First-principles data

## HFeO2 [P1]
optB88-vdW results
max. atomic spin moment ms: 3.637 μ_B
experimental value: HFeO2 (α (goethite), Pnma): ordered moment = 4 μB (for Fe)

## LiMnAsO5 [No. 2]
r²SCAN results
max. atomic spin moment ms: 2.678 μ_B

## Cs2CuMnCl6(100) surface [No. 139], 3.6 Å thick layer
GGA-PBEsol results
max. atomic spin moment ms: 3.532 μ_B

## LiCrP2O7 [No. 4]
DFT-LDA results
max. atomic spin moment ms: 2.780 μ_B

## MnSe [P63/mmc]
HISS results
remark: not the ground state
max. atomic spin moment ms: 4.462 μ_B

## CsTiTeSe [No. 9]
DFT-LDA results
max. atomic spin moment ms: 0.709 μ_B

## Fe2CrO5 [C2/c]
HISS results
remark: doubtful: the cells may be in different spin or electronic states, so their differences needn't come from the stated change
max. atomic spin moment ms: 2.488 μ_B

## KFeCl4(001) surface [No. 14], 9.7 Å thick layer
r2SCAN+rVV10 results
max. atomic spin moment ms: 3.903 μ_B